Simulation summary

Within DFT-r2SCAN, Cs2NaSbF6 (space group Fm-3m) is found to have a bulk modulus K of 37 GPa. Within DFT-PBEsol, Ca2TcC2 (space group Pnma) is found to have a bulk modulus K of 64 GPa. Within DFT-r2SCAN, LaNiO (space group R-3m) is found to have a bulk modulus K of 106 GPa. RhTiSbO6 (space group P42nm) was studied in r²SCAN+U, where its bulk modulus K equals 231 GPa. CaYNi2H6 (space group Fm-3m) was studied in DFT-PBEsol, where its bulk modulus K equals 117 GPa. Within r²SCAN+rVV10, LuScBr4Cl2 (space group C2/m) is found to have a bulk modulus K of 20 GPa. Within DFT-r2SCAN, Be2AsP (space group P212121) is found to have a bulk modulus K of 90 GPa. GaGeTe3 (space group R3m) was studied in r²SCAN+D4, where its bulk modulus K equals 28 GPa. HoCoSn (space group Pnma) was studied in DFT-r2SCAN, where its bulk modulus K equals 80 GPa. Sc3B4Se (space group R-3m) was studied in DFT-PBEsol, where its bulk modulus K equals 162 GPa. YCuPt2O6 (space group Cmmm) was studied in r²SCAN+U, where its bulk modulus K equals 205 GPa. Li2PtAl (space group F-43m) was studied in DFT-r2SCAN, where its bulk modulus K equals 92 GPa.